Computed values

| compound | system | theory | remark | result |
|---|---|---|---|---|
| the aqueous cleavage of the Si-N bond of Si(NH2)F2-N(SiH3)2 (a cluster model of silicon nitride) by OH⁻ | 3 further explicit waters, etchant at 1 mol/L, associative path | PBE0-D3(BJ)/SMD//B3LYP-D4 | this method missed its lab check | Gibbs free energy change for forming the third intermediate (adduct) from the isolated reactants at 25 °C -46.3 kJ mol⁻¹; ΔG of adduct intermediate IM4 with respect to the separate reactants at 25 °C 9.1 kJ mol⁻¹; relative free energy ΔG of the Si–N bond-breaking transition state TS5 at 25 °C (separated reactants taken as zero) 12.8 kJ mol⁻¹; Gibbs free energy of the product complex relative to the separated reactants at 25 °C -63.7 kJ mol⁻¹ |
| H2PO4⁻-assisted hydrolysis of the Si–N bond in Si(NHSiH3)2F-NHSiH3 (a silicon nitride cluster model) in aqueous solution | 3 further explicit waters, etchant at 1 mol/L, associative path | PBE0-D3(BJ)/SMD//B3LYP-D4 | this method missed its lab check | Gibbs free energy change for forming the third intermediate (adduct) from the isolated reactants at 25 °C 7.1 kJ mol⁻¹; ΔG of adduct intermediate IM4 with respect to the separate reactants at 25 °C 12.0 kJ mol⁻¹; ΔG_TS4 relative to the sum of the isolated reactants (Si-N scission, T = 25 °C) 20.4 kJ mol⁻¹; Gibbs free energy of the product complex relative to the separated reactants at 25 °C -0.4 kJ mol⁻¹ |
| the aqueous cleavage of the Si-N bond of Si(OH)F2-NHSiH3 (a cluster model of silicon nitride) by F⁻ | 3 further explicit waters, etchant at 1 mol/L, associative path | ωB97M-V/C-PCM//B3LYP-D4 | this method missed its lab check | Gibbs free energy change for forming the third intermediate (adduct) from the isolated reactants at 25 °C -12.1 kJ mol⁻¹; ΔG_TS4 relative to the sum of the isolated reactants (Si-N scission, T = 25 °C) 0.3 kJ mol⁻¹; Gibbs free energy of the product complex relative to the separated reactants at 25 °C -36.5 kJ mol⁻¹ |
| acid-hydrolytic rupture of the Si–N linkage of Si(NH2)3-N(SiH3)2 (a molecular model of silicon nitride) by H3O⁺ in aqueous media | 3 further explicit waters, etchant at 1 mol/L, associative path | r2SCAN-D4/SMD//B3LYP-D4 | this method missed its lab check | Gibbs free energy change for forming the third intermediate (adduct) from the isolated reactants at 25 °C -99.6 kJ mol⁻¹; ΔG of adduct intermediate IM4 with respect to the separate reactants at 25 °C -33.8 kJ mol⁻¹; free energy of the fifth transition state (hydrogen transfer) with respect to the isolated reactants at 25 °C -29.2 kJ mol⁻¹; G(fifth intermediate, adduct) − G(separated reactants) at 25 °C -35.0 kJ mol⁻¹; free-energy change at 25 °C on going from the separated reactants to the sixth transition state (cleavage of the Si-N bond) -30.8 kJ mol⁻¹; Gibbs free energy of the product complex relative to the separated reactants at 25 °C -112.6 kJ mol⁻¹ |
| aqueous cleavage of the Ge-N bond of Ge(OH)3-NHGeH3 (a cluster model of germanium oxynitride) by OH⁻ | 3 further explicit waters, etchant at 1 mol/L, associative path | ωB97M-V/SMD//B3LYP-D4 | this method missed its lab check | Gibbs free energy change for forming the third intermediate (adduct) from the isolated reactants at 25 °C 6.0 kJ mol⁻¹; ΔG_TS4 relative to the sum of the isolated reactants (Ge-N scission, T = 25 °C) 11.2 kJ mol⁻¹; Gibbs free energy of the product complex relative to the separated reactants at 25 °C -14.5 kJ mol⁻¹ |
| indium silicate wet-etch step in which aqueous HF2⁻ cleaves the In–O bond of the model cluster [In(OH)3-OSi(OH)3]⁻ | 3 further explicit waters, etchant at 1 mol/L, a path on which the metal first binds the new group | LC-ωPBE-D3(BJ)/SMD//B3LYP-D4 | this method missed its lab check; continuum solvation is poor at so high a charge; includes the metal's uptake of water; the metal may hold too few waters; forms with a further bridge, which can be much lower, were left out | IM3 free energy (ΔG) measured from the separate reactants at 25 °C with a new group other than water attached to the metal before bond cleavage 0.4 kJ mol⁻¹; ΔG_TS4 relative to the sum of the isolated reactants (In-O scission, T = 25 °C) 6.2 kJ mol⁻¹; Gibbs free energy of the product complex relative to the separated reactants at 25 °C -11.7 kJ mol⁻¹ |
| HF2⁻-induced rupture of the Si–C bond of Si(OH)F2-CH2SiH3 (a molecular model of SiC or SiCO) in aqueous media | 3 further explicit waters, etchant at 1 mol/L, associative path | ωB97M-V/SMD//B3LYP-D4 | this method missed its lab check | Gibbs free energy change for forming the third intermediate (adduct) from the isolated reactants at 25 °C 5.0 kJ mol⁻¹; Gibbs energy of the fourth transition state relative to the separated reactants (Si-C breaks and H transfer, 25 °C) 106.9 kJ/mol; Gibbs free energy of the product complex relative to the separated reactants at 25 °C -100.8 kJ mol⁻¹ |
| acid-hydrolytic rupture of the Si–N linkage of Si(NH2)2(OH)-N(SiH3)2 (a molecular model of silicon nitride) by H3O⁺ in aqueous media | 3 further explicit waters, etchant at 1 mol/L, associative path | r2SCAN-D4/SMD//B3LYP-D4 | this method missed its lab check | Gibbs free energy change for forming the third intermediate (adduct) from the isolated reactants at 25 °C -36.0 kJ mol⁻¹; ΔG‡ of TS4 measured from the separated reactants at 25 °C (step with 3 H transfers) -5.4 kJ mol⁻¹; ΔG of adduct intermediate IM4 with respect to the separate reactants at 25 °C -44.1 kJ mol⁻¹; relative free energy ΔG of the Si–N bond-breaking transition state TS5 at 25 °C (separated reactants taken as zero) -36.0 kJ mol⁻¹; Gibbs free energy of the product complex relative to the separated reactants at 25 °C -103.0 kJ mol⁻¹ |
| reaction of the F⁻ anion with the silicon nitride model compound Si(NH2)2F-NHSiH3 to break the Si–N bond under aqueous conditions | 6 further explicit waters, etchant at 1 mol/L, associative path | LC-ωPBE-D3(BJ)/SMD//B3LYP-D4 | this method missed its lab check | Gibbs free energy change for forming the third intermediate (adduct) from the isolated reactants at 25 °C -28.4 kJ mol⁻¹; ΔG‡ of TS4 measured from the separated reactants at 25 °C (step with 2 H transfers) 25.7 kJ mol⁻¹; ΔG of adduct intermediate IM4 with respect to the separate reactants at 25 °C -7.7 kJ mol⁻¹; Gibbs energy of the fifth transition state relative to the separated reactants (Si-F forms and H transfer, 25 °C) 31.9 kJ/mol; G(fifth intermediate, adduct) − G(separated reactants) at 25 °C -8.2 kJ mol⁻¹; G_rel of intermediate 6 (adduct, 25 °C, zero at isolated reactants) -4.4 kJ mol⁻¹ |
| oxidation of the Ge–Si bond in the SiGe cluster model Ge(SiH3)(OH)2-SiH3 by HO2⁻ in water | 2 further explicit waters, etchant at 1 mol/L, multistep oxidation | ωB97M-V/SMD//B3LYP-D4 | this method missed its lab check | Gibbs energy of the third intermediate relative to the separated reactants (with the bond broken and nothing in its place, 25 °C) -16.8 kJ/mol; Gibbs energy of the fourth transition state relative to the separated reactants (Ge-O forms and O-O breaks, 25 °C) 27.5 kJ/mol; Gibbs free energy of the product complex relative to the separated reactants at 25 °C -457.4 kJ mol⁻¹ |
| aqueous reaction SiF3-NHSiH3 + H2F3⁻ (Si–N scission, SiN_x cluster model) | 3 further explicit waters, etchant at 1 mol/L, associative path | ωB97M-V/SMD//B3LYP-D4 | this method missed its lab check | Gibbs free energy change for forming the third intermediate (adduct) from the isolated reactants at 25 °C -65.1 kJ mol⁻¹; ΔG_TS4 relative to the sum of the isolated reactants (H transfer, T = 25 °C) -47.1 kJ mol⁻¹; ΔG of adduct intermediate IM4 with respect to the separate reactants at 25 °C -53.9 kJ mol⁻¹; relative free energy ΔG of the Si–N bond-breaking transition state TS5 at 25 °C (separated reactants taken as zero) -27.0 kJ mol⁻¹; Gibbs free energy of the product complex relative to the separated reactants at 25 °C -61.5 kJ mol⁻¹ |
| aqueous cleavage of the Si-N bond of Si(NHSiH3)3-NH2 (a cluster model of silicon nitride) by HO2⁻ (keeping its O-O bond) | 3 further explicit waters, etchant at 1 mol/L, associative path | r2SCAN-D4/SMD//B3LYP-D4 | this method missed its lab check | Gibbs free energy change for forming the third intermediate (adduct) from the isolated reactants at 25 °C 20.9 kJ mol⁻¹; ΔG_TS4 relative to the sum of the isolated reactants (Si-N scission, T = 25 °C) 28.5 kJ mol⁻¹; Gibbs free energy of the product complex relative to the separated reactants at 25 °C -29.9 kJ mol⁻¹ |
| aqueous reaction Si(NH2)(OH)2-NH2 + OH⁻ (Si–N scission, SiN_x cluster model) | 3 further explicit waters, etchant at 1 mol/L, associative path | PBE0-D3(BJ)/SMD//B3LYP-D4 | this method missed its lab check | Gibbs free energy change for forming the third intermediate (adduct) from the isolated reactants at 25 °C 5.7 kJ mol⁻¹; ΔG_TS4 relative to the sum of the isolated reactants (H transfer, T = 25 °C) 22.2 kJ mol⁻¹; ΔG of adduct intermediate IM4 with respect to the separate reactants at 25 °C 13.2 kJ mol⁻¹; G(fifth intermediate, adduct) − G(separated reactants) at 25 °C 10.4 kJ mol⁻¹; Gibbs free energy of the product complex relative to the separated reactants at 25 °C -49.7 kJ mol⁻¹ |
| aqueous Si(OSiH3)(OH)2-OSiH3 + HF + H3O⁺ reaction (Si–O cleavage, SiO2 cluster model) | 3 further explicit waters, etchant at 1 mol/L, its parts already together, associative path | PBE0-D3(BJ)/SMD//B3LYP-D4 | this method missed its lab check | Gibbs free energy change for forming the third intermediate (adduct) from the isolated reactants at 25 °C 42.3 kJ mol⁻¹; ΔG_TS4 relative to the sum of the isolated reactants (Si-O scission, T = 25 °C) 46.5 kJ mol⁻¹; Gibbs free energy of the product complex relative to the separated reactants at 25 °C 18.0 kJ mol⁻¹ |
| aqueous cleavage of the B-N bond of B(OH)2-NHB(NH2)2 (a cluster model of boron nitride) by F⁻ | 3 further explicit waters, etchant at 1 mol/L, associative path | ωB97M-V/C-PCM//B3LYP-D4 | this method missed its lab check | Gibbs free energy change for forming the third intermediate (adduct) from the isolated reactants at 25 °C 67.9 kJ mol⁻¹; ΔG_TS4 relative to the sum of the isolated reactants (B-N scission, T = 25 °C) 78.0 kJ mol⁻¹; Gibbs free energy of the product complex relative to the separated reactants at 25 °C 9.6 kJ mol⁻¹ |
| aqueous cleavage of the Si-Si bond of Si(NH2)3-SiH3 (a cluster model of silicon-rich nitride) by HF | 3 further explicit waters, etchant at 1 mol/L, associative path | LC-ωPBE-D3(BJ)/SMD//B3LYP-D4 | this method missed its lab check | Gibbs free energy change for forming the third intermediate (adduct) from the isolated reactants at 25 °C -62.4 kJ mol⁻¹; G_rel (TS4, Si-F formation, 25 °C, zero at separated reactants) -14.8 kJ mol⁻¹; ΔG of adduct intermediate IM4 with respect to the separate reactants at 25 °C -52.6 kJ mol⁻¹; Gibbs energy of the fifth transition state relative to the separated reactants (Si-Si breaks, 25 °C) -1.0 kJ/mol; Gibbs energy of the fifth intermediate relative to the separated reactants (with the bond broken and a new group on the center, 25 °C) -47.6 kJ/mol; Gibbs energy of the sixth transition state relative to the separated reactants (H transfer, 25 °C) -42.9 kJ/mol |
| aqueous-phase Si-N cleavage by HF + H3PO4 in Si(NHSiH3)2F-NHSiH3 (SiN cluster model) | 3 further explicit waters, etchant at 1 mol/L, its parts already together, associative path | ωB97M-V/SMD//B3LYP-D4 | this method missed its lab check | Gibbs free energy change for forming the third intermediate (adduct) from the isolated reactants at 25 °C -22.0 kJ mol⁻¹; ΔG‡ of TS4 measured from the separated reactants at 25 °C (step with 2 H transfers) -13.3 kJ mol⁻¹; ΔG of adduct intermediate IM4 with respect to the separate reactants at 25 °C -50.6 kJ mol⁻¹; relative free energy ΔG of the Si–N bond-breaking transition state TS5 at 25 °C (separated reactants taken as zero) -15.3 kJ mol⁻¹; Gibbs free energy of the product complex relative to the separated reactants at 25 °C -48.2 kJ mol⁻¹ |
| aqueous reaction SiF3-NHSi(OH)3 + OH⁻ (Si–N scission, SiN_x cluster model) | 3 further explicit waters, etchant at 1 mol/L, associative path | r2SCAN-D4/SMD//B3LYP-D4 | this method missed its lab check | Gibbs free energy change for forming the third intermediate (adduct) from the isolated reactants at 25 °C -84.4 kJ mol⁻¹; ΔG_TS4 relative to the sum of the isolated reactants (Si-N scission, T = 25 °C) -71.6 kJ mol⁻¹; Gibbs free energy of the product complex relative to the separated reactants at 25 °C -112.7 kJ mol⁻¹ |
| aqueous cleavage of the Hf-O bond of Hf(OH)3-OZr(OH)3 (a cluster model of doped or mixed HfO2) by H2O2 (keeping its O-O bond) | 3 further explicit waters, etchant at 1 mol/L, a path on which the metal first binds the new group | ωB97M-V/SMD//B3LYP-D4 | this method missed its lab check; includes the metal's uptake of water; the metal may hold too few waters; forms with a further bridge, which can be much lower, were left out | IM3 free energy (ΔG) measured from the separate reactants at 25 °C with a new group other than water attached to the metal before bond cleavage -89.3 kJ mol⁻¹; ΔG‡ of TS4 measured from the separated reactants at 25 °C (step with 2 H transfers) -39.7 kJ mol⁻¹; Gibbs energy of the fourth intermediate relative to the separated reactants (with the bond whole and a new group other than water on the metal, 25 °C) -42.3 kJ/mol; relative free energy ΔG of the Hf–O bond-breaking transition state TS5 at 25 °C (separated reactants taken as zero) -32.2 kJ mol⁻¹; Gibbs free energy of the product complex relative to the separated reactants at 25 °C -58.4 kJ mol⁻¹ |
| Si–N bond cleavage in the silicon nitride cluster model Si(NH2)3-NHSiH3 by two HF molecules in aqueous solution | 3 further explicit waters, etchant at 1 mol/L, its parts already together, associative path | LC-ωPBE-D3(BJ)/SMD//B3LYP-D4 | this method missed its lab check | Gibbs free energy change for forming the third intermediate (adduct) from the isolated reactants at 25 °C -97.2 kJ mol⁻¹; ΔG of adduct intermediate IM4 with respect to the separate reactants at 25 °C -60.2 kJ mol⁻¹; free energy of the fifth transition state (hydrogen transfer) with respect to the isolated reactants at 25 °C -53.8 kJ mol⁻¹; G(fifth intermediate, adduct) − G(separated reactants) at 25 °C -57.9 kJ mol⁻¹; free-energy change at 25 °C on going from the separated reactants to the sixth transition state (cleavage of the Si-N bond) -46.8 kJ mol⁻¹; Gibbs free energy of the product complex relative to the separated reactants at 25 °C -104.9 kJ mol⁻¹ |
| aqueous Si(OH)3-OSi(OH)3 + HF + H3O⁺ reaction (Si–O cleavage, SiO2 cluster model) | 3 further explicit waters, etchant at 1 mol/L, its parts already together, associative path | PBE0-D3(BJ)/SMD//B3LYP-D4 | this method missed its lab check | Gibbs free energy change for forming the third intermediate (adduct) from the isolated reactants at 25 °C 40.1 kJ mol⁻¹; Gibbs free energy of the product complex relative to the separated reactants at 25 °C 6.0 kJ mol⁻¹ |
| the aqueous cleavage of the Si-N bond of Si(NH2)3-N(SiH3)2 (a cluster model of silicon nitride) by F⁻ with NH4⁺ | 3 further explicit waters, etchant at 1 mol/L, its parts already together, associative path | r2SCAN-D4/SMD//B3LYP-D4 | this method missed its lab check | Gibbs free energy change for forming the third intermediate (adduct) from the isolated reactants at 25 °C -26.2 kJ mol⁻¹; ΔG_TS4 relative to the sum of the isolated reactants (Si-N scission, T = 25 °C) 35.5 kJ mol⁻¹; Gibbs free energy of the product complex relative to the separated reactants at 25 °C -50.9 kJ mol⁻¹ |
| the aqueous cleavage of the Si-O bond of SiF3-OSi(NH2)3 (a cluster model of silicon oxynitride) by water | 3 further explicit waters, in pure water, associative path | r2SCAN-D4/SMD//B3LYP-D4 | this method missed its lab check | Gibbs free energy change for forming the third intermediate (adduct) from the isolated reactants at 25 °C 13.7 kJ mol⁻¹; ΔG_TS4 relative to the sum of the isolated reactants (Si-O scission, T = 25 °C) 16.6 kJ mol⁻¹; Gibbs free energy of the product complex relative to the separated reactants at 25 °C -33.6 kJ mol⁻¹ |
| HF-induced splitting of the Si–N bond in a water-solvated silicon nitride cluster (Si(NH2)F2-N(SiH3)2) | 3 further explicit waters, etchant at 1 mol/L, associative path | ωB97M-V/C-PCM//B3LYP-D4 | this method missed its lab check | Gibbs free energy change for forming the third intermediate (adduct) from the isolated reactants at 25 °C -59.9 kJ mol⁻¹; ΔG_TS4 relative to the sum of the isolated reactants (Si-N scission, T = 25 °C) -39.3 kJ mol⁻¹; Gibbs free energy of the product complex relative to the separated reactants at 25 °C -68.5 kJ mol⁻¹ |